Compound, Space group, Method, Result
Sc4ZrPd, P4/mmm, r2SCAN, nearest neighbours (Sc–Pd) 2.84 Å; nearest neighbours (Sc–Zr) 3.18 Å
BaTe4Cl6, P-1, r2SCAN+rVV10, nearest neighbours (Te–Cl) 2.51 Å; nearest neighbours (Te–Te) 2.74 Å; nearest neighbours (Ba–Cl) 2.97 Å
Ti6IrGa3, P21/m, r2SCAN, nearest neighbours (Ti–Ir) 2.62 Å; nearest neighbours (Ti–Ga) 2.66 Å; nearest neighbours (Ti–Ti) 2.71 Å
Li3AgU2Te6, C2/m, r2SCAN+rVV10, nearest neighbours (Li–Te) 2.96 Å; nearest neighbours (U–Te) 3.04 Å; nearest neighbours (Ag–Te) 3.07 Å
C16H10N2OS, P-1, r2SCAN+rVV10, nearest neighbours (H–O) 0.98 Å; nearest neighbours (C–H) 1.08 Å; nearest neighbours (C–N) 1.16 Å; nearest neighbours (C–C) 1.37 Å; nearest neighbours (C–S) 1.75 Å
ordered SrGe0.75Si0.25, Pmm2, r2SCAN, nearest neighbours (Ge–Si) 2.57 Å; nearest neighbours (Ge–Ge) 2.62 Å; nearest neighbours (Sr–Ge) 3.27 Å; nearest neighbours (Sr–Si) 3.29 Å
EuYSi2O7, C2, r2SCAN, nearest neighbours (Si–O) 1.62 Å; nearest neighbours (Y–O) 2.25 Å; nearest neighbours (Eu–O) 2.29 Å
YAgSn2Se4, P2/m, r2SCAN+rVV10, nearest neighbours (Y–Se) 2.87 Å; nearest neighbours (Ag–Se) 2.89 Å; nearest neighbours (Sn–Se) 2.97 Å
SrAg2SnBr6, R-3, r2SCAN+rVV10, nearest neighbours (Ag–Br) 2.85 Å; nearest neighbours (Sn–Br) 2.96 Å; nearest neighbours (Sr–Br) 3.04 Å
Mg2Pd2Zn3, C2/m, r2SCAN, nearest neighbours (Pd–Zn) 2.55 Å; nearest neighbours (Mg–Pd) 2.68 Å
KBe2PuCl8, R-3, r2SCAN+rVV10, nearest neighbours (Be–Cl) 1.93 Å; nearest neighbours (Pu–Cl) 2.74 Å; nearest neighbours (K–Cl) 3.49 Å
SrAu2(NH3)2, C2/m, r2SCAN+rVV10, nearest neighbours (N–H) 1.02 Å; nearest neighbours (Sr–N) 2.68 Å; nearest neighbours (Au–Au) 2.86 Å
CH3O4PZn, R-3, r2SCAN+rVV10, nearest neighbours (H–O) 0.99 Å; nearest neighbours (H–C) 1.09 Å; nearest neighbours (P–O) 1.51 Å; nearest neighbours (Zn–O) 2.00 Å
YMn4B4, P2/c, r2SCAN, nearest neighbours (B–B) 1.70 Å; nearest neighbours (Mn–B) 2.05 Å; nearest neighbours (Y–B) 2.69 Å
Y2SiTe, R3m, r2SCAN+rVV10, nearest neighbours (Y–Si) 2.86 Å; nearest neighbours (Y–Te) 3.17 Å
NbNiB, C2/m, r2SCAN, nearest neighbours (B–B) 1.83 Å; nearest neighbours (Ni–B) 2.15 Å; nearest neighbours (Nb–B) 2.39 Å
C12H10Cl2N2O4Pd, P-1, r2SCAN+rVV10, nearest neighbours (Pd–Cl) 2.31 Å
AuSeCl7, P21/c, r2SCAN+rVV10, nearest neighbours (Se–Cl) 2.17 Å; nearest neighbours (Au–Cl) 2.28 Å
Cr2PaMoO8, C2, r2SCAN+U, nearest neighbours (Cr–O) 1.95 Å; nearest neighbours (Mo–O) 1.95 Å; nearest neighbours (Pa–O) 2.10 Å
CaEuH2Br2, P4mm, r2SCAN, nearest neighbours (Ca–H) 2.36 Å; nearest neighbours (Eu–H) 2.42 Å; nearest neighbours (Ca–Br) 3.08 Å; nearest neighbours (Eu–Br) 3.10 Å
RbLiWO4, Cc, r2SCAN, nearest neighbours (W–O) 1.78 Å; nearest neighbours (Li–O) 1.90 Å; nearest neighbours (Rb–O) 2.91 Å
Ag3Ni3PtO8, C2/m, r2SCAN+U, nearest neighbours (Ni–O) 1.94 Å; nearest neighbours (Pt–O) 1.99 Å; nearest neighbours (Ag–O) 2.04 Å
BiReO4(OH)2, P1, r2SCAN, nearest neighbours (O–H) 0.97 Å; nearest neighbours (Re–O) 1.73 Å; nearest neighbours (Bi–O) 2.14 Å
YNi3P2, C2/m, r2SCAN, nearest neighbours (Ni–P) 2.20 Å; nearest neighbours (Y–P) 2.86 Å
La5Ir3In2, I213, r2SCAN, nearest neighbours (Ir–In) 2.83 Å; nearest neighbours (La–Ir) 2.90 Å
Rb2MnMoN4, C2, r2SCAN, nearest neighbours (Mn–N) 1.74 Å; nearest neighbours (Mo–N) 1.82 Å; nearest neighbours (Rb–N) 2.95 Å
Ta6MnFe5, Immm, r2SCAN, nearest neighbours (Ta–Fe) 2.64 Å; nearest neighbours (Ta–Mn) 2.64 Å
Sc3Pt4Ga4, Immm, r2SCAN, nearest neighbours (Pt–Ga) 2.51 Å; nearest neighbours (Sc–Pt) 2.86 Å
Sr3La2CoFe4O15, R-3m, r2SCAN+U, nearest neighbours (Fe–O) 1.91 Å; nearest neighbours (Co–O) 1.93 Å; nearest neighbours (La–O) 2.62 Å; nearest neighbours (Sr–O) 2.73 Å
FeCo5, C2/m, r2SCAN, nearest neighbours (Co–Co) 2.48 Å; nearest neighbours (Fe–Co) 2.49 Å
Sc2AlSi, Amm2, r2SCAN, nearest neighbours (Al–Si) 2.49 Å; nearest neighbours (Sc–Si) 2.84 Å
LiMoTcN3, P21/m, r2SCAN, nearest neighbours (Tc–N) 2.01 Å; nearest neighbours (Li–N) 2.03 Å; nearest neighbours (Mo–N) 2.05 Å